{"formula": "Rb2O2H2SeCl4", "sg": "Cmc21", "xc": "DFT-r2SCAN", "strongest Raman line [cm-1]": 245, "strongest Raman line percent of area": 26, "strongest Raman line efficiency [×10⁻⁹ per cm per sr]": 420, "total Raman efficiency [×10⁻⁹ per cm per sr]": 1600, "mean electronic permittivity": 3.00}
{"formula": "AgInGeTe4", "sg": "I-4, no. 82", "xc": "r2SCAN+rVV10 and r2SCAN", "strongest Raman line [cm-1]": 125, "strongest Raman line percent of area": 27, "strongest Raman line efficiency [×10⁻⁹ per cm per sr]": 29000, "total Raman efficiency [×10⁻⁹ per cm per sr]": 110000, "mean electronic permittivity": 11.16}
{"formula": "Bi2Cu2O2SeS", "sg": "P4mm, no. 99", "xc": "DFT-r2SCAN", "strongest Raman line [cm-1]": 75, "strongest Raman line percent of area": 27, "strongest Raman line efficiency [×10⁻⁹ per cm per sr]": 12000, "total Raman efficiency [×10⁻⁹ per cm per sr]": 46000, "mean electronic permittivity": 11.76}
{"formula": "Cu3PO4", "sg": "P-3m1, no. 164", "xc": "DFT-r2SCAN", "strongest Raman line [cm-1]": 78, "strongest Raman line percent of area": 36, "strongest Raman line efficiency [×10⁻⁹ per cm per sr]": 720, "total Raman efficiency [×10⁻⁹ per cm per sr]": 2000, "mean electronic permittivity": 4.66}
{"formula": "ordered Ga0.125Al0.875N", "sg": "Cm, no. 8", "xc": "DFT-r2SCAN", "strongest Raman line [cm-1]": 611, "strongest Raman line percent of area": 19, "strongest Raman line efficiency [×10⁻⁹ per cm per sr]": 23, "total Raman efficiency [×10⁻⁹ per cm per sr]": 120, "mean electronic permittivity": 4.34}
{"formula": "Na3SbO3", "sg": "I-43m, no. 217", "xc": "DFT-r2SCAN", "strongest Raman line [cm-1]": 672, "strongest Raman line percent of area": 27, "strongest Raman line efficiency [×10⁻⁹ per cm per sr]": 120, "total Raman efficiency [×10⁻⁹ per cm per sr]": 420, "mean electronic permittivity": 3.23}
{"formula": "Cu3TaTe3Se", "sg": "R3m, no. 160", "xc": "r2SCAN+rVV10 and r2SCAN", "strongest Raman line [cm-1]": 193, "strongest Raman line percent of area": 55, "strongest Raman line efficiency [×10⁻⁹ per cm per sr]": 6700, "total Raman efficiency [×10⁻⁹ per cm per sr]": 12000, "mean electronic permittivity": 8.34}
{"formula": "Al2Se3", "sg": "Cc, no. 9", "xc": "r2SCAN+rVV10 and r2SCAN", "strongest Raman line [cm-1]": 158, "strongest Raman line percent of area": 42, "strongest Raman line efficiency [×10⁻⁹ per cm per sr]": 1100, "total Raman efficiency [×10⁻⁹ per cm per sr]": 2500, "mean electronic permittivity": 5.50}
{"formula": "Al4GeO8", "sg": "C2/m, no. 12", "xc": "DFT-r2SCAN", "strongest Raman line [cm-1]": 910, "strongest Raman line percent of area": 23, "strongest Raman line efficiency [×10⁻⁹ per cm per sr]": 13, "total Raman efficiency [×10⁻⁹ per cm per sr]": 56, "mean electronic permittivity": 3.03}
{"formula": "Lu2(CN2)3", "sg": "R-3c, no. 167", "xc": "DFT-r2SCAN", "strongest Raman line [cm-1]": 362, "strongest Raman line percent of area": 23, "strongest Raman line efficiency [×10⁻⁹ per cm per sr]": 240, "total Raman efficiency [×10⁻⁹ per cm per sr]": 1000, "mean electronic permittivity": 3.63}
{"formula": "AgAlSe2", "sg": "P-4m2, no. 115", "xc": "r2SCAN+rVV10 and r2SCAN", "strongest Raman line [cm-1]": 198, "strongest Raman line percent of area": 68, "strongest Raman line efficiency [×10⁻⁹ per cm per sr]": 1200, "total Raman efficiency [×10⁻⁹ per cm per sr]": 1700, "mean electronic permittivity": 6.13}
{"formula": "BiCu2GaSe4", "sg": "I-42m, no. 121", "xc": "r2SCAN+rVV10 and r2SCAN", "strongest Raman line [cm-1]": 171, "strongest Raman line percent of area": 36, "strongest Raman line efficiency [×10⁻⁹ per cm per sr]": 9500, "total Raman efficiency [×10⁻⁹ per cm per sr]": 27000, "mean electronic permittivity": 10.67}